Calculated properties

Formula; Symmetry; System; Method; Remark; Result
Y4Ti3GeO14; R-3m, No. 166; vacancy on the O sublattice (V(O)), 18h site at (0.13, 0.87, 0.44), under the most favorable growth conditions for the defect; r²SCAN with HSE06 band edges; further charges may be stable; "formation energy (charge +2, Fermi level at VBM) -4.89 eV; formation energy (charge 0, Fermi level at VBM) 2.16 eV"
Ga4SiO8; C2/m, No. 12; O self-interstitial (O(i)), defect formation energy minimized over growth conditions; r²SCAN with HSE06 band edges; -; E_form (EF at midgap) 2.96 eV
InSiO3; P-31m, No. 162; vacancy on the Si sublattice (V(Si)), defect formation energy minimized over growth conditions; r²SCAN with HSE06 band edges; further charges may be stable; E_form (EF at midgap) 10.35 eV
B2 HoRh (111) surface; -; terminated by half a plane of Rh, with Ho beneath; r2SCAN meta-GGA; -; tensile surface stress τ averaged over in-plane directions 2.2 N/m
Ba2CaTe3; P-3m1; (10-10) surface, ending in BaTe over CaTe; r²SCAN+rVV10; -; specific surface energy 0.81 J/m^2
LaRhC2; P4_1, No. 76; La vacancy diffusion, path: the easiest; r²SCAN on a learned potential's paths; -; diffusion barrier 1.83 eV
ordered In0.25Ga0.75As; P-43m, No. 215; As on the In site (As(In)); r²SCAN+rVV10 with HSE06 band edges; -; "unpaired electron count at charge +2 0.00; unpaired electron count at charge +1 1; unpaired electron count at charge 0 0.00"
silver(I) triflate (AgCSO3F3); R-3, No. 148; (11-20) surface, terminated by half a plane of Ag2C2S2, with F beneath, from the bulk band edges; r²SCAN+rVV10; -; E_vac − E_VBM 6.70 eV
Nb7Se12; C2/m; (001) surface, ending in 3 Se over 3 Nb, 3 Se and Nb; r²SCAN+rVV10; -; surface relaxation Δz of the outer Se atoms (relative to the slab center, outward positive) 0.00 Å
KTlO (100) surface; C2/m, No. 12; K-terminated, with Tl beneath; r2SCAN meta-GGA; -; surface relaxation Δz of the outer K atoms (relative to the slab center, outward positive) -0.04 Å
Hf2ON2; I4/mmm; N vacancy; HSE06 hybrid DFT; further charges may be stable; "(3+/2+) charge transition level above the VBM 0.60 eV; (3+/2+) charge transition level below the CBM 2.42 eV; (2+/+) charge transition level above the VBM 1.17 eV; (2+/+) charge transition level below the CBM 1.85 eV; (+/0) charge transition level above the VBM 2.99 eV; (+/0) charge transition level below the CBM 0.04 eV"
HgCd2Te2Se; Cmc21; F on Te's site, in the growth that favours it most; r²SCAN+rVV10 with HSE06 band edges; -; "formation energy (charge +1, Fermi level at VBM) 0.68 eV; formation energy (charge -1, Fermi level at VBM) 2.27 eV"
A-lanthanum sesquioxide; -; Ge–Y complex (Ge(La)–Y(La)); HSE06 hybrid DFT; "the host may rearrange around Ge_La–Y_La(-3); a level of Y_La(-1) may be missing"; E_bind for n-type limit, EF = Ec (isolated defects minus complex) -0.04 eV
wurtzite cobaltous oxide; P6_3mc, No. 186; neutral vacancy on the O sublattice (V(O)), oxygen-rich environment; r²SCAN+U; -; net magnetic moment change Δμ 0.0 μ_B
CdIn4Sb4Se (10-11) surface; R3m, No. 160; In-terminated, with Se beneath and, on the other side, Sb-terminated, with In, Sb and In beneath; r²SCAN+rVV10; -; "average surface energy of the two slab faces 0.64 J/m^2; directionally averaged mean tensile surface stress f 0.3 N/m"
russellite bismuth tungsten oxide; -; interstitial H atom (H(i)); DD-RSH-CAM; further charges may be stable; "(+/-) charge transition level above the VBM 3.34 eV; (+/-) charge transition level below the CBM 0.61 eV"